{"formula": "O-deficient site (V_O) with 2 H added, close to the a-Al2O3/a-InGa3Zn2O8 interface", "case": "0.7 Å into the amorphous Al2O3 from interface 1", "xc": "TASK", "remark": "one site in one model; shallow levels aren't counted; the passivant doesn't stay bonded at the defect; includes a wider rearrangement of the stack", "stable charge with the Fermi level at the VBM of amorphous InGa3Zn2O8 [e]": 4, "stable charge with the Fermi level at the CBM of amorphous InGa3Zn2O8 [e]": 0.00}
{"formula": "V_O near the a-HfO2/a-InGa3Zn2O8 interface", "case": "2.5 Å into the amorphous InGa3Zn2O8 from interface 1", "xc": "TASK", "remark": "one site in one model; shallow levels aren't counted; includes a wider rearrangement of the stack; a lower structure may be missing", "stable charge with the Fermi level at the VBM of amorphous InGa3Zn2O8 [e]": 2, "stable charge with the Fermi level at the CBM of amorphous InGa3Zn2O8 [e]": 0.00}